Relaxed structures from a DFT study of C on As's site at the As core of the 90° Shockley partial in BAs (F-43m)

They can include metastable forms and reference structures, such as a clean host or a free molecule. Learned potentials proposed many of the starting structures, and made any amorphous part.

The defect in the dipole's cell (As287B288C, charge -3), relaxed in r2SCAN:
576
Lattice="16.5858 -16.6472 0.0114 18.557 16.6472 -0.0169 0 0 13.5337" pbc="T T T"
As 17.331 -14.205 0.027
B 19.241 -13.493 0.026
As 13.282 -11.452 0.019
As 19.155 -11.421 0.019
B 15.236 -10.741 0.021
B 21.07 -10.697 0.013
As 9.281 -8.689 0.016
As 15.205 -8.657 0.016
As 21.043 -8.644 0.01
B 17.164 -7.964 0.015
As 17.187 -5.886 0.016
B 24.932 -5.264 0.013
B 7.256 -5.172 0.011
B 13.264 -5.175 0.012
B 19.152 -5.199 0.011
As 7.19 -3.079 0.005
As 13.346 -3.087 0.014
As 19.261 -3.126 0.002
B 3.211 -2.429 0.026
B 15.362 -2.415 0.016
As 32.307 -0.376 0.011
As 15.579 -0.34 0.032
B 17.567 0.347 0.018
B 30.337 0.281 0.011
B 0.995 0.354 0.038
As 17.795 2.42 0.016
As 29.98 2.355 0.017
As 6.493 2.495 0.008
As 12.061 2.561 0.026
B 25.823 2.999 -0.003
B 19.787 3.109 0.014
B 31.925 3.115 0.013
B 13.999 3.182 0.012
As 25.847 5.116 -0.002
As 14.074 5.232 0.008
As 19.89 5.186 0.01
B 27.839 5.832 0.003
B 16.018 5.907 0.007
B 21.875 5.865 0.011
As 16.048 7.968 0.005
As 21.905 7.953 0.008
B 12.19 8.639 0.001
B 23.875 8.648 0.008
B 17.991 8.662 0.004
As 12.179 10.67 0.005
As 17.97 10.734 0.002
As 23.858 10.746 0.003
B 14.091 11.389 -0.006
B 19.91 11.431 0.003
As 19.832 13.508 0.004
B 15.911 14.183 -0.01
B 26.88 -2.617 0.051
As 2.993 -0.337 0.068
B 6.745 0.398 0.08
As 27.11 -0.607 0.205
B 11.602 0.576 0.302
B 9.95 0.572 0.996
As 9.326 2.55 1.527
As 10.305 -3.006 1.593
B 7.362 5.979 1.645
As 14.409 -14.22 1.713
B 16.334 -13.502 1.717
As 16.239 -11.429 1.711
As 22.042 -11.39 1.695
B 12.255 -10.79 1.71
B 18.174 -10.727 1.709
As 12.237 -8.677 1.701
As 18.142 -8.655 1.706
As 23.931 -8.637 1.679
B 8.29 -7.971 1.708
B 14.213 -7.969 1.709
B 20.084 -7.954 1.703
B 25.87 -7.986 1.696
As 25.867 -5.958 1.703
As 14.234 -5.874 1.71
As 20.107 -5.889 1.704
As 8.29 -5.843 1.698
B 27.808 -5.341 1.718
B 16.219 -5.192 1.709
B 22.057 -5.209 1.696
B 10.28 -5.126 1.651
As 27.801 -3.331 1.729
As 4.24 -3.104 1.72
As 16.314 -3.112 1.711
As 22.138 -3.142 1.698
B 29.683 -2.567 1.707
B 24.09 -2.491 1.676
B 6.197 -2.364 1.732
B 12.39 -2.351 1.687
B 18.314 -2.428 1.702
As 29.422 -0.537 1.708
As 18.504 -0.355 1.706
As 24.268 -0.42 1.705
B 20.515 0.326 1.693
B 33.242 0.341 1.693
B 14.695 0.366 1.731
As 26.737 2.293 1.722
As 14.899 2.443 1.706
As 20.754 2.396 1.698
As 3.642 2.458 1.711
B 22.793 3.047 1.696
B 28.869 2.96 1.702
B 16.863 3.125 1.706
B 5.518 3.201 1.691
B 11.175 3.32 1.684
As 22.863 5.144 1.696
As 28.828 5.102 1.697
As 16.963 5.198 1.7
As 11.199 5.326 1.689
B 24.862 5.819 1.706
B 13.14 5.942 1.696
B 18.928 5.888 1.7
As 24.877 7.942 1.698
As 13.155 7.978 1.698
As 18.963 7.965 1.698
B 15.086 8.664 1.695
B 20.924 8.657 1.698
As 15.065 10.721 1.693
As 20.907 10.743 1.697
B 16.988 11.423 1.693
B 22.862 11.454 1.697
As 16.903 13.491 1.686
B 18.82 14.2 1.69
As 18.621 16.293 1.697
As 12.729 -0.278 1.772
B 26.205 0.266 1.767
B 3.967 0.377 1.773
As 6.035 -0.263 1.871
As 9.845 -0.232 3.031
B 9.405 -2.296 3.293
B 8.349 3.287 3.251
As 8.33 5.31 3.314
As 17.334 -14.203 3.409
B 19.244 -13.487 3.411
As 13.287 -11.453 3.4
As 19.156 -11.419 3.402
B 15.239 -10.741 3.401
B 21.075 -10.709 3.394
As 9.28 -8.692 3.398
As 15.207 -8.659 3.399
As 21.046 -8.65 3.393
B 11.249 -7.958 3.388
B 17.165 -7.964 3.398
B 22.977 -7.958 3.379
As 17.19 -5.888 3.398
As 22.99 -5.912 3.391
As 11.258 -5.837 3.371
B 24.931 -5.262 3.393
B 13.254 -5.16 3.401
B 19.153 -5.196 3.397
B 7.307 -5.114 3.399
As 24.962 -3.222 3.407
As 30.636 -3.203 3.406
As 13.318 -3.062 3.41
As 19.25 -3.124 3.398
As 7.296 -2.974 3.395
B 26.889 -2.602 3.416
B 3.192 -2.433 3.404
B 15.354 -2.407 3.408
B 21.218 -2.442 3.4
As 27.116 -0.594 3.361
As 21.415 -0.372 3.404
As 32.343 -0.371 3.385
As 2.972 -0.339 3.419
As 15.558 -0.333 3.444
B 17.567 0.347 3.415
B 23.396 0.265 3.435
B 30.377 0.291 3.358
B 0.998 0.355 3.399
B 11.787 0.403 3.445
As 23.733 2.333 3.421
As 17.801 2.42 3.397
As 29.988 2.359 3.381
As 12.023 2.493 3.374
As 6.47 2.563 3.397
B 25.818 2.982 3.441
B 13.974 3.147 3.393
B 19.795 3.105 3.391
B 31.932 3.116 3.382
As 25.846 5.105 3.418
As 14.06 5.213 3.389
As 19.895 5.185 3.389
B 27.839 5.827 3.393
B 16.01 5.894 3.39
B 21.884 5.862 3.388
B 10.249 5.982 3.377
As 10.249 8.006 3.386
As 16.042 7.96 3.387
As 21.915 7.959 3.386
B 12.195 8.645 3.395
B 17.986 8.656 3.388
B 23.89 8.664 3.387
As 12.186 10.676 3.403
As 17.967 10.729 3.386
As 23.885 10.779 3.384
B 14.103 11.389 3.395
B 19.904 11.427 3.386
As 19.82 13.503 3.384
B 15.939 14.185 3.385
B 6.926 0.567 3.698
B 8.57 0.564 4.406
As 9.188 2.531 4.93
As 10.292 -3.006 5.042
B 7.371 5.968 5.032
As 14.403 -14.222 5.099
B 16.331 -13.506 5.102
As 16.237 -11.431 5.096
As 22.04 -11.38 5.094
B 12.279 -10.758 5.089
B 18.172 -10.73 5.094
As 12.251 -8.661 5.08
As 18.139 -8.658 5.091
As 23.939 -8.637 5.067
B 8.287 -7.976 5.089
B 14.221 -7.961 5.088
B 20.078 -7.961 5.086
B 25.874 -7.966 5.084
As 8.289 -5.85 5.086
As 14.241 -5.873 5.086
As 20.1 -5.899 5.089
As 25.873 -5.935 5.092
B 27.812 -5.293 5.103
B 16.223 -5.193 5.089
B 22.042 -5.219 5.087
B 10.273 -5.128 5.068
As 27.797 -3.261 5.116
As 22.124 -3.165 5.099
As 4.221 -3.123 5.088
As 16.32 -3.116 5.094
B 24.054 -2.509 5.132
B 29.669 -2.503 5.09
B 6.156 -2.368 5.085
B 18.314 -2.427 5.095
B 12.34 -2.346 5.122
As 24.361 -0.492 5.117
As 18.501 -0.353 5.096
As 29.545 -0.403 5.075
B 20.477 0.332 5.088
B 33.267 0.342 5.082
B 3.847 0.373 5.126
B 14.578 0.372 5.148
As 26.979 2.3 5.113
As 14.883 2.441 5.093
As 20.734 2.402 5.089
As 3.639 2.464 5.093
B 16.858 3.12 5.085
B 22.758 3.068 5.094
B 28.949 3.061 5.087
B 5.522 3.221 5.094
B 11.125 3.19 5.063
As 16.961 5.196 5.082
As 22.85 5.156 5.088
As 28.877 5.153 5.08
As 11.171 5.253 5.068
B 24.847 5.838 5.089
B 13.119 5.908 5.081
B 18.928 5.883 5.08
As 24.871 7.95 5.082
As 13.143 7.957 5.085
As 18.962 7.961 5.079
B 15.082 8.645 5.081
B 20.922 8.651 5.078
As 15.068 10.7 5.08
As 20.903 10.735 5.076
B 16.99 11.418 5.079
B 22.855 11.441 5.075
As 16.913 13.49 5.081
B 18.832 14.2 5.083
As 18.654 16.295 5.087
As 5.8 -0.283 5.176
As 12.497 -0.254 5.244
B 27.539 0.263 5.165
As 8.676 -0.263 6.409
B 9.135 -2.327 6.667
B 8.347 3.269 6.664
As 8.322 5.299 6.72
As 17.335 -14.204 6.798
B 19.244 -13.491 6.796
As 13.287 -11.448 6.785
As 19.157 -11.419 6.787
B 15.239 -10.739 6.788
B 21.072 -10.695 6.781
As 9.279 -8.693 6.782
As 15.205 -8.656 6.783
As 21.044 -8.642 6.779
B 11.253 -7.97 6.769
B 17.164 -7.963 6.784
B 22.978 -7.952 6.763
As 11.27 -5.86 6.752
As 17.185 -5.887 6.783
As 22.991 -5.907 6.778
B 24.94 -5.26 6.788
B 7.256 -5.173 6.777
B 13.263 -5.176 6.777
B 19.147 -5.199 6.783
As 30.613 -3.214 6.781
As 7.189 -3.079 6.772
As 13.344 -3.087 6.778
As 19.253 -3.128 6.796
B 26.889 -2.605 6.829
B 3.213 -2.429 6.796
B 15.359 -2.416 6.78
B 21.234 -2.447 6.804
As 21.382 -0.377 6.781
As 32.36 -0.375 6.771
As 2.999 -0.336 6.844
As 15.574 -0.34 6.793
B 23.362 0.234 6.752
B 17.557 0.347 6.777
B 30.419 0.294 6.76
B 1.007 0.355 6.817
B 6.744 0.398 6.848
As 23.724 2.315 6.773
As 17.791 2.42 6.779
As 29.996 2.362 6.784
As 6.493 2.496 6.777
As 12.062 2.561 6.793
B 25.814 2.967 6.773
B 19.782 3.111 6.777
B 31.936 3.121 6.78
B 14 3.181 6.778
As 25.843 5.098 6.766
As 14.074 5.232 6.775
As 19.888 5.187 6.775
B 27.835 5.826 6.767
B 16.019 5.905 6.774
B 21.873 5.866 6.776
B 10.244 5.975 6.758
As 10.241 8.015 6.771
As 16.049 7.966 6.774
As 21.904 7.953 6.773
B 23.874 8.647 6.773
B 12.188 8.652 6.775
B 17.992 8.66 6.771
As 12.176 10.689 6.786
As 17.973 10.731 6.771
As 23.858 10.746 6.77
B 14.098 11.383 6.764
B 19.912 11.43 6.771
As 19.835 13.507 6.775
B 15.925 14.18 6.775
As 24.955 -3.226 6.866
As 27.088 -0.602 7.019
B 11.603 0.576 7.067
B 9.951 0.571 7.762
As 29.42 -0.537 8.328
As 9.327 2.549 8.295
B 10.28 -5.127 8.418
As 10.304 -3.006 8.359
B 7.364 5.986 8.414
As 14.409 -14.219 8.484
B 16.335 -13.501 8.486
As 16.239 -11.429 8.479
As 22.044 -11.385 8.464
B 12.252 -10.79 8.475
B 18.174 -10.727 8.477
As 12.235 -8.678 8.467
As 18.141 -8.657 8.474
As 23.935 -8.627 8.451
B 8.289 -7.972 8.474
B 14.21 -7.971 8.476
B 20.08 -7.955 8.472
B 25.862 -7.948 8.484
As 14.23 -5.876 8.476
As 20.099 -5.894 8.472
As 25.848 -5.901 8.507
As 8.29 -5.844 8.464
B 27.794 -5.307 8.495
B 16.212 -5.195 8.476
B 22.04 -5.215 8.474
As 22.17 -3.162 8.511
As 4.242 -3.104 8.489
As 16.297 -3.114 8.48
B 29.641 -2.563 8.479
B 6.199 -2.364 8.5
B 12.388 -2.352 8.453
B 18.284 -2.429 8.476
As 24.199 -0.48 8.48
As 18.459 -0.353 8.48
As 12.728 -0.279 8.537
B 20.438 0.332 8.463
B 33.238 0.342 8.47
B 3.971 0.379 8.545
B 14.694 0.365 8.497
As 26.729 2.279 8.51
As 14.898 2.442 8.472
As 20.73 2.401 8.469
As 3.645 2.459 8.48
B 28.866 2.965 8.467
B 16.861 3.125 8.472
B 22.77 3.066 8.466
B 5.52 3.204 8.46
B 11.176 3.317 8.453
As 28.824 5.103 8.459
As 16.963 5.198 8.467
As 22.853 5.154 8.466
As 11.201 5.323 8.46
B 24.857 5.817 8.47
B 13.141 5.943 8.463
B 18.926 5.889 8.466
As 24.876 7.941 8.463
As 13.155 7.98 8.466
As 18.963 7.965 8.465
B 15.087 8.662 8.464
B 20.923 8.658 8.464
As 15.065 10.718 8.464
As 20.908 10.743 8.464
B 16.989 11.421 8.463
B 22.863 11.454 8.464
As 16.909 13.489 8.461
B 18.824 14.199 8.464
As 18.621 16.292 8.476
As 27.718 -3.285 8.561
As 6.037 -0.263 8.641
B 26.148 0.252 8.614
B 24.198 -2.641 8.755
As 9.846 -0.233 9.798
B 8.35 3.288 10.018
B 22.994 -7.928 10.145
As 11.256 -5.838 10.138
B 9.405 -2.297 10.06
As 21.343 -0.379 10.15
As 32.272 -0.381 10.127
B 23.299 0.284 10.127
B 30.246 0.295 10.096
As 29.966 2.368 10.143
As 12.024 2.489 10.141
B 31.922 3.111 10.148
As 8.331 5.311 10.081
B 10.248 5.987 10.143
B 15.919 14.183 10.147
As 17.334 -14.202 10.178
B 19.245 -13.484 10.178
As 13.28 -11.456 10.166
As 19.159 -11.414 10.169
B 15.234 -10.746 10.168
B 21.08 -10.699 10.161
As 9.277 -8.692 10.164
As 15.203 -8.663 10.165
As 21.056 -8.634 10.159
B 11.247 -7.959 10.154
B 17.16 -7.969 10.165
As 17.182 -5.892 10.164
As 23.017 -5.868 10.154
B 13.251 -5.161 10.168
B 19.14 -5.203 10.162
B 7.308 -5.114 10.166
B 24.911 -4.966 10.157
C 24.926 -3.287 10.164
As 30.61 -3.197 10.168
As 13.311 -3.063 10.178
As 19.226 -3.132 10.162
As 7.297 -2.974 10.162
B 26.495 -2.732 10.226
B 21.183 -2.458 10.158
B 3.194 -2.433 10.172
B 15.342 -2.408 10.178
As 2.971 -0.339 10.191
As 15.546 -0.333 10.218
B 17.547 0.35 10.191
B 0.993 0.356 10.172
B 11.789 0.4 10.213
As 23.706 2.341 10.178
As 17.792 2.423 10.167
As 6.471 2.564 10.164
B 25.807 2.989 10.212
B 13.975 3.145 10.16
B 19.784 3.113 10.161
As 25.839 5.11 10.184
As 14.062 5.211 10.154
As 19.891 5.191 10.158
B 27.835 5.827 10.158
B 16.011 5.893 10.158
B 21.878 5.873 10.156
As 10.244 8.014 10.152
As 16.043 7.959 10.155
As 21.913 7.965 10.154
B 12.191 8.649 10.159
B 17.987 8.655 10.156
B 23.89 8.666 10.153
As 12.175 10.681 10.17
As 17.967 10.728 10.154
As 23.886 10.78 10.15
B 14.089 11.393 10.159
B 19.905 11.426 10.154
As 19.823 13.503 10.153
As 26.461 -0.65 10.452
B 6.928 0.567 10.465
B 8.571 0.564 11.172
B 24.16 -2.708 11.556
As 24.249 -0.63 11.662
As 9.189 2.531 11.696
As 12.25 -8.662 11.848
As 23.938 -8.632 11.828
B 25.86 -7.936 11.831
As 25.847 -5.888 11.821
B 22.028 -5.236 11.838
B 10.274 -5.128 11.836
As 27.712 -3.283 11.85
As 22.15 -3.196 11.804
As 10.292 -3.006 11.811
B 29.595 -2.504 11.824
As 29.447 -0.414 11.827
B 33.203 0.338 11.839
B 11.127 3.188 11.828
As 11.172 5.25 11.829
As 28.872 5.156 11.846
B 13.12 5.906 11.844
B 7.371 5.972 11.797
As 13.143 7.954 11.845
As 18.962 7.962 11.848
As 24.871 7.955 11.848
B 15.08 8.647 11.845
B 20.922 8.652 11.847
As 15.062 10.705 11.843
As 20.903 10.736 11.844
B 16.984 11.421 11.844
B 22.855 11.44 11.842
As 16.906 13.495 11.841
B 18.826 14.2 11.845
As 18.62 16.293 11.844
As 14.388 -14.224 11.864
B 16.323 -13.51 11.867
As 16.232 -11.435 11.862
As 22.041 -11.378 11.86
B 12.275 -10.759 11.856
B 18.169 -10.733 11.86
As 18.136 -8.662 11.856
B 8.288 -7.974 11.857
B 14.219 -7.963 11.855
B 20.075 -7.964 11.851
As 14.238 -5.874 11.854
As 20.092 -5.906 11.851
As 8.289 -5.85 11.854
B 27.798 -5.305 11.874
B 16.22 -5.194 11.857
As 4.222 -3.123 11.855
As 16.31 -3.117 11.86
B 6.157 -2.368 11.852
B 18.299 -2.428 11.856
B 12.339 -2.346 11.892
As 18.493 -0.353 11.867
As 5.801 -0.284 11.942
B 20.472 0.337 11.85
B 3.849 0.374 11.892
B 14.575 0.372 11.921
As 26.971 2.315 11.882
As 14.883 2.442 11.863
As 20.73 2.408 11.854
As 3.64 2.465 11.859
B 16.857 3.121 11.857
B 22.751 3.082 11.85
B 28.942 3.065 11.855
B 5.523 3.223 11.86
As 16.961 5.196 11.851
As 22.847 5.167 11.851
B 24.846 5.848 11.855
B 18.927 5.885 11.85
As 12.495 -0.255 12.015
B 27.472 0.26 11.954
As 8.677 -0.262 13.176
B 9.135 -2.327 13.435
B 8.346 3.268 13.429
B 11.254 -7.968 13.537
B 22.975 -7.956 13.526
As 11.271 -5.858 13.52
As 22.989 -5.912 13.532
As 24.954 -3.231 13.477
As 30.596 -3.202 13.521
B 21.252 -2.452 13.513
As 21.445 -0.384 13.504
B 23.485 0.254 13.47
As 23.755 2.336 13.501
As 8.321 5.298 13.483
B 10.243 5.973 13.513
As 10.24 8.012 13.513
